With DFT (PBEsol), we obtain for Mo2TaS6 in Cm a density of states within about 0.2 eV of the Fermi level of 0.305 states/eV per atom.

Calculations on the (1 0 0) facet of GaRhZr4 in I422 (d_slab = 6.6 Å) with r²SCAN+D3(BJ)+SOC yield a density of states within about 0.2 eV of the Fermi level of 0.817 states/eV per atom.

Calculations on the (1 1 0) facet of AuIrTi4 in P4/mmm (d_slab = 6.4 Å) with HSEsol yield a density of states within about 0.2 eV of the Fermi level of 0.662 states/eV per atom.

With DFT (PBEsol), we obtain for the (110) surface of IrNiCuAl in F-43m (8.2 Å film) a density of states within about 0.2 eV of the Fermi level of 0.722 states/eV per atom.

Calculations on Ti4HfN4 in I4/m with EV93 yield a density of states within about 0.2 eV of the Fermi level of 0.489 states/eV per atom.

Calculations on the (11-20) facet of ULi2N2 in P-3m1 (d_slab = 3.4 Å) with PBEsol+SOC yield a density of states within about 0.2 eV of the Fermi level of 1.065 states/eV per atom, a largest spin moment on one atom of 1.033 μB and a largest orbital moment on one atom, in size of 0.898 μB.

With HSE06 hybrid DFT, we obtain for NiCu2Sn4 in R-3m a density of states within about 0.2 eV of the Fermi level of 0.317 states/eV per atom.

With DFT (PBEsol), we obtain for the (1 1 0) facet of Pt2La3Ca in Pmc2_1 (d_slab = 8.6 Å) a density of states within about 0.2 eV of the Fermi level of 1.064 states/eV per atom.

Calculations on the (1 1 0) facet of ZnCr4V5 in P4/mmm (d_slab = 4.1 Å) with DFT (PBEsol) yield a density of states within about 0.2 eV of the Fermi level of 1.272 states/eV per atom.

Calculations on Pt4AgCu5 in P4/mmm with HSE06 hybrid DFT yield a density of states within about 0.2 eV of the Fermi level of 0.354 states/eV per atom.

With DFT (PBEsol), we obtain for CoLaBN in P4/nmm a density of states within about 0.2 eV of the Fermi level of 0.288 states/eV per atom, a shear modulus (Hill average) of 79.01 GPa, a Young's modulus (Hill average) of 206.5 GPa, an elastic constant C11 of 264.9 GPa, an elastic constant C12 of 153.2 GPa and an elastic constant C13 of 119.6 GPa.

With HSE06 hybrid DFT, we obtain for the (1 0 1) facet of Sn3YLa4 in I4/mcm (d_slab = 11.1 Å) a density of states within about 0.2 eV of the Fermi level of 0.788 states/eV per atom.

Calculations on the (10-10) surface of CrRu2 in P63/mmc (14.2 Å film) with DFT (PBEsol) yield a density of states within about 0.2 eV of the Fermi level of 0.823 states/eV per atom, a spin polarisation near the Fermi level of 14.37 % and a largest spin moment on one atom of 2.111 μB.

Calculations on In3NiRh2Mg3 in P-62m with HSE06 hybrid DFT (remark: doubtful: the k-mesh, or the interpolation on it, may be too coarse) yield a density of states within about 0.2 eV of the Fermi level of 0.291 states/eV per atom.

With r²SCAN+SOC, we obtain for the (10-10) facet of GaPd2La in P6_3/mmc (d_slab = 11.4 Å) a density of states within about 0.2 eV of the Fermi level of 0.550 states/eV per atom.

Calculations on CaLaO4 in Cm with r2SCAN meta-GGA yield a density of states within about 0.2 eV of the Fermi level of 1.011 states/eV per atom.

With PBEsol+SOC, we obtain for Rh4Cr3Mo in I4/mmm (remark: not the ground state) a density of states within about 0.2 eV of the Fermi level of 0.833 states/eV per atom, a largest spin moment on one atom of 0.858 μB and a largest orbital moment on one atom, in size of 0.007 μB.

Calculations on the (11-20) facet of In2Sc2S in R-3m (d_slab = 8.7 Å) with DFT-LDA yield a density of states within about 0.2 eV of the Fermi level of 0.765 states/eV per atom.

With DFT (PBEsol), we obtain for the (1 1 0) facet of Co5Zr4Sc in P4/mmm (d_slab = 8.9 Å) a density of states within about 0.2 eV of the Fermi level of 0.721 states/eV per atom and a largest spin moment on one atom of 0.000 μB.

With r²SCAN+D3(BJ)-ATM, we obtain for the (10-11) facet of In3Au3Sb in R-3 (d_slab = 13.2 Å) a density of states within about 0.2 eV of the Fermi level of 0.350 states/eV per atom.

With r2SCAN meta-GGA, we obtain for the (0 1 0) facet of Nb6Ti2Zr in C2/m (d_slab = 6.9 Å) a density of states within about 0.2 eV of the Fermi level of 1.309 states/eV per atom.

Calculations on the (001) surface of Ni2B in Pnma (6.2 Å film) with DFT (PBEsol) yield a density of states within about 0.2 eV of the Fermi level of 0.583 states/eV per atom.

With r2SCAN meta-GGA, we obtain for Pd2YGe2 in I4/mmm a density of states within about 0.2 eV of the Fermi level of 0.477 states/eV per atom.

With DFT-LDA, we obtain for the (11-20) facet of YCaS2 in P6_3/mmc (d_slab = 3.9 Å) a density of states within about 0.2 eV of the Fermi level of 0.606 states/eV per atom.

Calculations on a (110) slab of ordered MgZr0.5Ti0.5 (≈8-Å-thick layer) with DFT-LDA yield a density of states within about 0.2 eV of the Fermi level of 1.207 states/eV per atom.

With DFT-LDA, we obtain for the (11-20) facet of Y4ZnC2Bi in P-6m2 (d_slab = 9.1 Å) a density of states within about 0.2 eV of the Fermi level of 0.345 states/eV per atom.

With r2SCAN meta-GGA, we obtain for Cu3PdPt2 in P4/mmm a density of states within about 0.2 eV of the Fermi level of 0.836 states/eV per atom.

With HSE12s, we obtain for ordered Zr0.5Ti0.5B2 in P6/mmm a density of states within about 0.2 eV of the Fermi level of 0.110 states/eV per atom.

With MS-B86bl, we obtain for Ni2CoTe2 in Ibam a density of states within about 0.2 eV of the Fermi level of 0.512 states/eV per atom.

Calculations on the (1 0 0) facet of La2Sb in I4/mmm (d_slab = 9.1 Å) with WC yield a density of states within about 0.2 eV of the Fermi level of 1.314 states/eV per atom.

Calculations on the (1 0 0) facet of Al2Cu5Si in I4/mmm (d_slab = 5.6 Å) with r2SCAN meta-GGA yield a density of states within about 0.2 eV of the Fermi level of 0.324 states/eV per atom.

With HSE06 hybrid DFT, we obtain for the (1 1 0) facet of ZnRu2W in P4/mmm (d_slab = 8.6 Å) a density of states within about 0.2 eV of the Fermi level of 0.471 states/eV per atom.